With r²SCAN+rVV10, we obtain for PaAg2Rb2Te4 (space group C2/m) a V_zz at the Rb nucleus of -1.39 ×10²¹ V/m², an EFG asymmetry parameter η at the Rb site of 0.02, a Rb quadrupolar coupling magnitude of 4.49 MHz, a highest-frequency Rb NQR line of 2.24 MHz, a V_zz at the Ag nucleus of 1.49 ×10²¹ V/m² and an EFG asymmetry parameter η at the Ag site of 0.77.
Calculations on LaLiRb2Cl6 (space group Fm-3m) with r²SCAN+rVV10 yield a V_zz at the Rb nucleus of 0.00 ×10²¹ V/m², a V_zz at the Li nucleus of 0.00 ×10²¹ V/m², a V_zz at the La nucleus of 0.00 ×10²¹ V/m², a V_zz at the Cl nucleus of 1.64 ×10²¹ V/m², an EFG asymmetry parameter η at the Cl site of 0.00 and a Cl quadrupolar coupling magnitude of 3.25 MHz.
With r²SCAN+rVV10, we obtain for NaB6C6N12H30I (space group R-3) a V_zz at the Na nucleus of -0.029 ×10²¹ V/m², an EFG asymmetry parameter η at the Na site of 0.00, a Na quadrupolar coupling magnitude of 0.073 MHz, a highest-frequency Na NQR line of 0.037 MHz, a V_zz at the B nucleus of 1.40 ×10²¹ V/m² and an EFG asymmetry parameter η at the B site of 0.96.
Calculations on CoRuSe2 (space group P-4m2) with r²SCAN+rVV10 yield a V_zz at the Co nucleus of 1.20 ×10²¹ V/m², an EFG asymmetry parameter η at the Co site of 0.00, a Co quadrupolar coupling magnitude of 12.2 MHz, a highest-frequency Co NQR line of 2.61 MHz, a V_zz at the Ru nucleus of 0.77 ×10²¹ V/m² and an EFG asymmetry parameter η at the Ru site of 0.00.
Calculations on VRh2Ge (space group I4/mmm) with r2SCAN yield a V_zz at the Rh nucleus of 2.53 ×10²¹ V/m², an EFG asymmetry parameter η at the Rh site of 0.09, a V_zz at the V nucleus of -4.12 ×10²¹ V/m², an EFG asymmetry parameter η at the V site of 0.12, a V quadrupolar coupling magnitude of 5.18 MHz and a highest-frequency V NQR line of 1.11 MHz.
Calculations on CeCaK2F8 (space group I-4m2) with r2SCAN yield a V_zz at the F nucleus of 4.30 ×10²¹ V/m² and an EFG asymmetry parameter η at the F site of 0.14.
With r²SCAN+rVV10, we obtain for Ba2Cr4GeSe10 (space group P-1) a V_zz at the Ge nucleus of 1.47 ×10²¹ V/m², an EFG asymmetry parameter η at the Ge site of 0.80, a Ge quadrupolar coupling magnitude of 6.95 MHz and a highest-frequency Ge NQR line of 1.10 MHz.
Calculations on NpBa2Tl3S6 (space group C2/m) with r²SCAN+rVV10 yield a V_zz at the Ba nucleus of 7.21 ×10²¹ V/m², an EFG asymmetry parameter η at the Ba site of 0.34, a Ba quadrupolar coupling magnitude of 41.2 MHz and a highest-frequency Ba NQR line of 21.0 MHz.
Calculations on AlNiAtO6 (space group P42nm) with r²SCAN+U yield a V_zz at the Ni nucleus of -1.84 ×10²¹ V/m², an EFG asymmetry parameter η at the Ni site of 0.23, a Ni quadrupolar coupling magnitude of 7.21 MHz, a highest-frequency Ni NQR line of 3.64 MHz, a V_zz at the Al nucleus of -0.73 ×10²¹ V/m² and an EFG asymmetry parameter η at the Al site of 0.08.
Calculations on USr2Tl2S6 (space group C2/m) with r²SCAN+rVV10 yield a V_zz at the Tl nucleus of -5.29 ×10²¹ V/m², an EFG asymmetry parameter η at the Tl site of 0.22, a V_zz at the Sr nucleus of 3.29 ×10²¹ V/m², an EFG asymmetry parameter η at the Sr site of 0.16, a Sr quadrupolar coupling magnitude of 24.3 MHz and a highest-frequency Sr NQR line of 4.03 MHz.
With r²SCAN+U, we obtain for Mn2(SO3)(OH)2 (space group Pnma) a V_zz at the Mn nucleus of -5.15 ×10²¹ V/m², an EFG asymmetry parameter η at the Mn site of 0.97, a Mn quadrupolar coupling magnitude of 41.1 MHz, a highest-frequency Mn NQR line of 10.9 MHz, a V_zz at the H nucleus of 4.27 ×10²¹ V/m² and an EFG asymmetry parameter η at the H site of 0.02.
Calculations on CuPtPd4 (space group P2/m) with r2SCAN yield a V_zz at the Cu nucleus of 0.97 ×10²¹ V/m², an EFG asymmetry parameter η at the Cu site of 0.15, a Cu quadrupolar coupling magnitude of 5.18 MHz and a highest-frequency Cu NQR line of 2.60 MHz.
Calculations on Ba3Cu2In9 (space group Immm) with r2SCAN yield a V_zz at the Cu nucleus of -1.22 ×10²¹ V/m², an EFG asymmetry parameter η at the Cu site of 0.43, a Cu quadrupolar coupling magnitude of 6.51 MHz and a highest-frequency Cu NQR line of 3.35 MHz.
With r2SCAN, we obtain for Y3Co2 (space group Cmmm) a V_zz at the Co nucleus of -3.74 ×10²¹ V/m², an EFG asymmetry parameter η at the Co site of 0.12, a Co quadrupolar coupling magnitude of 38.0 MHz and a highest-frequency Co NQR line of 8.13 MHz.
With r2SCAN, we obtain for BaI2F8 (space group I-4) a V_zz at the I nucleus of -229 ×10²¹ V/m², an EFG asymmetry parameter η at the I site of 0.01, an I quadrupolar coupling magnitude of 3812 MHz and a highest-frequency I NQR line of 1144 MHz.
Calculations on PuFeCsCl6 (space group C2) with r²SCAN+U yield a V_zz at the Cs nucleus of -5.38 ×10²¹ V/m², an EFG asymmetry parameter η at the Cs site of 0.11, a Cs quadrupolar coupling magnitude of 0.446 MHz, a highest-frequency Cs NQR line of 0.096 MHz, a V_zz at the Fe nucleus of 19.0 ×10²¹ V/m² and an EFG asymmetry parameter η at the Fe site of 0.03.